Calculated properties

## Mn3Ir (P6_3/mmc), (10-10) surface plane, 8.8 Å film
DFT-LDA results
remark: doubtful: it includes the strain energy of another functional's geometry
surface energy γ: 3.67 J/m²

## InAlP2 (Pmc21)
DFT (PBE) results
remark: doubtful: it includes the strain energy of another functional's geometry
formation enthalpy: -0.43 eV per atom

## LiGaO2 (Pna21), (100) surface, 5.4 Å film
PW91 results
electron affinity (EA): 2.55 eV

## InGaSe2 (P6_3mc), 2D form, 1 layer
optB88-vdW results
calculated bandgap energy: 1.65 eV

## low cristobalite (silica), (0 0 1) surface plane, 5.3 Å film
PBE+rVV10L results
remark: doubtful: it includes the strain energy of another functional's geometry
surface energy γ: 2.06 J/m²
experimental value: SiO2 (amorphous, fused silica): mean surface energy = 0.3 J/m² (approximate, solid-vapour)

## Sr2CuO4 (I4/mmm), (0 0 1) surface plane, 18.3 Å film
SevenNet-l3i5 (machine-learned potential) results
surface energy γ: 0.45 J/m²

## IrCuAl2 (P4/mmm), (1 1 0) surface plane, 4.2 Å film
PET-OMAD-S (machine-learned potential) results
surface energy γ: 1.60 J/m²

## TaVH (Cm), (0 1 0) surface plane, 8.1 Å film
DFT (PBE) results
mean density of states in a window of roughly ±0.2 eV centred on E_F: 0.844 states/eV per atom

## Co9Cu (Amm2), (010) surface, 6.3 Å film
MACE-MPA-0 (machine-learned potential) results
surface energy γ: 2.67 J/m²

## CuPt (P4/mmm), neutral vacancy on the Cu sublattice (next to 12 Cu), 24-atom cell
DFT (PBE) results
average outward displacement of the defect's nearest neighbors: -0.041 Å
maximum host-atom displacement Δr_max: 0.062 Å

## SnGeSb2Te5 (Cm), (0 1 0) surface plane, 6.1 Å film
DFT (PBEsol) results
calculated bandgap energy: 0.58 eV

## Ga6AlIn5As3Sb9 (Cm)
PBE0 results
remark: doubtful: it includes the strain energy of another functional's geometry
Ga2Al2AsSb3–Ga2In2AsSb3 mixing energy (R3m endmembers as reference): -6.273 meV per atom

## YAP (yttrium orthoaluminate), (1 0 0) surface plane, 10.7 Å film
revPBE results
remark: doubtful: it includes the strain energy of another functional's geometry
surface energy γ: 1.18 J/m²

## thortveitite-type yttrium disilicate, (1 1 0) surface plane, 5.4 Å film
HSE03 results
calculated bandgap energy: 5.05 eV

## NiCuIn (P3m1), (11-20) surface plane, 4.2 Å film
DFT (PBE) results
work function: 3.98 eV

## RuCuAl4 (R-3m), (11-20) surface plane, 8.2 Å film
PET-MAD-S 1.6 (machine-learned potential) results
surface energy γ: 1.44 J/m²